formula & system & theory & remark & result \\
\hline
Si(110) surface with each topmost Si atom bonded to one H atom & etch step (*Si)(*SiH)2SiH + H2(g) → (*Si)(*SiH)SiH2 + *SiH2 (H2 breaking the Si-Si chain bond), lateral cell size: 1.25 nm² & transition-state theory on r2SCAN+rVV10 & this method missed its lab check on barriers & log₁₀ of the barrier-crossing rate (s⁻¹ per free site) from the gas phase at 25 °C and 1 Torr -43.7; log₁₀ of the barrier-crossing rate (s⁻¹ per free site) from the gas phase at 250 °C and 1 Torr -23.1; log₁₀ of the barrier-crossing rate (s⁻¹ per free site) from the gas phase at 600 °C and 1 Torr -12.1 \\
silanol-terminated SiO2(101) in the α-cristobalite structure, αOH = 4.9 OH/nm² (single silanols only) & reaction O-HfI3* + H2S → O-HfI2(SH)* + HI (co-reactant's ligand exchange; following O-H* + HfI4 → O-HfI3* + HI; the grafted Hf is bonded to one O and one OH of the surface), 1.63 nm² simulation cell & transition-state theory on ωB97M-V//r2SCAN+rVV10 & r2SCAN+rVV10 missed its lab check on barriers; the products lie above the transition state & log10 r (r in s⁻¹ per free site), from the gas phase at 1 Torr and 100 °C -7.4; log10 r (r in s⁻¹ per free site), from the gas phase at 1 Torr and 200 °C -5.6; log10 r (r in s⁻¹ per free site), from the gas phase at 1 Torr and 300 °C -4.4; log10 r (r in s⁻¹ per free site), from the gas phase at 1 Torr and 400 °C -3.5; base-10 logarithm of the rate constant (s⁻¹) at 100 °C, with the adsorbed state as the initial state -2.9; base-10 logarithm of the rate constant (s⁻¹) at 200 °C, with the adsorbed state as the initial state 0.1 \\